Calculated properties

PBE+D3(BJ) predicts that Al₂NP (P6̄m2, no. 187) has a ΔH_f of 0.04 eV per atom.

GGA-PBEsol gives Au₂Ba₃ (R3̄, no. 148) (under an applied pressure of 3 GPa) a cell volume per atom of 32.4 A^3/atom.

PET-OMat-S+D3(BJ) (machine-learned potential) predicts that YInGeSiO7 (P1) (+2% biaxial strain in the (001) plane) has a cell volume per atom of 13.4 A^3/atom.

optB88-vdW predicts that GaSb2 (Pa-3) (remark: without LO-TO splitting) has a highest phonon wavenumber at q = 0 (without LO–TO splitting) of 194 cm-1.

GGA-PBEsol predicts that NiPd₂PtSi₄ (Pm, no. 6) (+2% [100] uniaxial strain) has a density of states N(E) averaged over approximately E_F ± 0.2 eV of 0.290 states/eV per atom, an E_strain of 2.962 meV atom⁻¹ and a stress along the uniaxial loading direction (positive for tension) of 2.938 GPa.

RPBE gives antifluorite PbMg₂ a density of states N(E) averaged over approximately E_F ± 0.2 eV of 0.084 states/eV per atom.

PET-OMat-S (machine-learned potential) gives CrTi₂N₃ (P3̄m1, no. 164) a G_H of 131.9 GPa, a Hill-averaged Young's modulus of 333.9 GPa, a C11 of 433.1 GPa, a C12 of 149.7 GPa, a C13 of 155.8 GPa and a C33 of 355.7 GPa.

rVV10 predicts that Ge3Si7 (Imm2) (+1.5% biaxial strain in the (001) plane) has a m_e* of 0.27 m0.

r²SCAN+D3(BJ)-ATM predicts that Hf₃N₄ (I4̄3d, no. 220) has a ΔH_f of -1.69 eV per atom.

GGA-PBE predicts that MnTe (P6₃/mmc, no. 194) (biaxial ε_∥ = +1.5%, (112̄0) plane) has a magnetic moment per atom of 0.00 μB per atom.

SCAN gives ScGaN₂ (P4̄m2, no. 115) a ΔH_f of -1.16 eV per atom.

MS2 gives 2H-SnS₂ a theoretical E_g^dir of 2.187 eV. Experiment gives it a smallest direct gap of 2.88 eV (CdI2 type (C6), direct transition, optical absorption).

GGA-PBE predicts that NiMn2SnO6 (R3) (+3% biaxial strain in the (0001) plane, other dimensions held) has a magnetic moment per atom of 0.60 μB per atom.

LDA gives Pt₂LaGeSi (Pmm2, no. 25) a density of states N(E) averaged over approximately E_F ± 0.2 eV of 0.534 states/eV per atom.

GW (G₀W₀@PBE) predicts that Na2Ba2H3F3 (P-4m2) (at 6 GPa) has a theoretical band gap of 5.81 eV.

GGA-PBE predicts that Fe5Ni (P-6m2) (remark: doubtful) has a density of states N(E) averaged over approximately E_F ± 0.2 eV of 1.343 states/eV per atom, a spin polarisation of the electronic states near the Fermi level of 14.23 % and a largest local spin magnetic moment μ_spin of 1.441 μ_B.